SiGe2N4 (P2_1/m) | PBE+D3 (remark: doubtful: it includes the strain energy of another functional's geometry) | E_form: -0.45 eV per atom
PdIr3GeSi3 (Pm) | SevenNet-l3i5 (machine-learned potential) | E_form: -0.58 eV per atom